1. amorphous Ga-Zn oxide (Ga:Zn = 1:5), Zn atom (neighbours O at 1.94, 1.94 and 2.05 Å; H at 1.62 Å; nearest metal Zn at 2.93 Å; 1.62 Å from the defect) at an O vacancy holding one H (charge -1; as H on metal; the missing O was bonded to 5 Zn; nearest metals Zn at 2.0 Å, Zn at 2.0 Å, Zn at 2.2 Å, Zn at 2.4 Å and Zn at 2.5 Å): DFT (r2SCAN) (remark: not checked against measurements; a learned potential made the glass; it may ionize in a larger cell; metals trap two of the electrons, and in HSE06 such forms are almost never as stable as charge +1; without the cell's charged background, about 0.2 eV higher per unit of positive charge; with the core hole its sign may differ) initial-state chemical shift of the Zn 1s binding energy from its mean in the defect-free film 0.29 eV, Zn 1s BE shift (initial state only, same atom, defective minus pristine) 0.11 eV
2. amorphous In-Ga-Zn-O (In:Ga:Zn = 1:3:6), Zn atom (bonded to 5 O; 3.83 Å from the defect) at an O vacancy with one H 3.6 Å away (charge -1; as H on metal; the missing O was bonded to 4 Zn; the metals nearest to the vacant site are Zn at 1.6 Å, In at 1.6 Å, Zn at 1.9 Å, Zn at 3.3 Å and Zn at 3.5 Å): DFT (r2SCAN) (remark: not checked against measurements; a learned potential made the glass; metals trap two of the electrons, and in HSE06 such forms are almost never as stable as charge +1; without the cell's charged background, about 0.2 eV higher per unit of positive charge; with the core hole its sign may differ) initial-state chemical shift of the Zn 1s binding energy from its mean in the defect-free film -0.44 eV, Zn 1s BE shift (initial state only, same atom, defective minus pristine) -0.04 eV
3. a-In-Zn-O (cation ratio In:Zn = 1:3), Zn atom (bonded to 5 O; to 4 O without the defect; 2.58 Å from the defect) at interstitial H (charge -1; as a hydroxyl; nearest metals In at 2.4 Å, In at 2.5 Å, Zn at 2.6 Å, Zn at 2.8 Å and In at 3.0 Å): DFT (r2SCAN) (remark: not checked against measurements; a learned potential made the glass; it may ionize in a larger cell; metals trap two of the electrons, and in HSE06 such forms are almost never as stable as charge +1; without the cell's charged background, about 0.2 eV higher per unit of positive charge; with the core hole its sign may differ) initial-state chemical shift of the Zn 1s binding energy from its mean in the defect-free film -0.14 eV, Zn 1s BE shift (initial state only, same atom, defective minus pristine) -0.04 eV